| Compound | System | Method | Remark | Result |
|---|---|---|---|---|
| (0001) face of beta-Si3N4 carrying 6.0 silicon-hydrogen bonds and 6.0 NH groups per square nanometre | reaction Si-H* + HfCl4 → Si-Cl* + HfHCl3, 1.50 nm² cell, gas at 10 Pa | transition-state theory on rev-vdW-DF2//r2SCAN+rVV10 | this method missed its lab check on sticking probabilities | Arrhenius activation energy referenced to the adsorbed state at 250 °C 1.57 eV; log10(k/s⁻¹) from the adsorbed state at 250 °C -3.8; log10 k_r (reverse reaction, k_r in s⁻¹) at 250 °C 6.0; log10 of the reaction probability at 250 °C -15.6 |
| added hydrogen atom in amorphous Pd78Cu6Si16 | mean over cells, at the highest saddle of the easiest endless path | DFT-r2SCAN | a learned potential made the glass | distance from H to the nearest host atom 1.68 Å; coordination number of H 3 |